Calculated properties

compound & case & theory & remark & E$_{B}$(Hf 4f7/2) (adsorbate-free surface E$_{vac}$ = 0, calibrated to one experimental line) [eV] \\
\hline
hydroxyl-terminated monoclinic HfO$_{2}$ ($\bar{1}$11) (terminal OH: 2.3 nm⁻², bridging OH: 2.3 nm⁻², H$_{2}$O: 2.3 nm⁻²) & surface Hf atom (bonded to 6 O and H; 2.0 Å below the adsorbate-free surface's top heavy atom) beside the adsorbed product of the step O-H* + SiH3(NiPr2) → O-SiH3* + HNiPr2, θ = 0.76 nm⁻² & r2SCAN ΔSCF on r2SCAN+rVV10 geometries & its lab check passed, but had no case like this; its calibration, in a metal, may not carry over; the product may have lower forms; less sure for a transition metal in a compound & 21.11 \\